First-principles data

Within PBEsol+DMFT, SrV2O6 (strontium metavanadate) (space group P-31m) is found to have a theoretical E_gap of 2.2 eV. MnRu4Pb3 (space group I4/mmm) ((001)-plane biaxial strain: +0.8%) was studied in HISS, where its theoretical E_gap equals 0.0 eV. Within HSE06, NaCrSe2 (space group R-3m) is found to have a theoretical E_gap of 1.5 eV. Within r²SCAN, Sr2Cu3O5 (space group Cmmm) (-0.8% uniaxial strain along [100]) is found to have a theoretical E_gap of 0.0 eV. C2N2Se3 (space group Pnma) (at 2 GPa) was studied in DD-r2SCANH, where its theoretical E_gap equals 3.5 eV. Within HSE06, MgCd3Te4 (space group Pc) is found to have a theoretical E_gap of 1.9 eV. InAl2N2As (space group P3m1) (lattice fixed to that of InAl2N2P) was studied in MS1, where its theoretical E_gap equals 0.0 eV. Pb3Si13 (space group R3m) (at 4 GPa) was studied in v2-sregTM, where its theoretical E_gap equals 0.0 eV.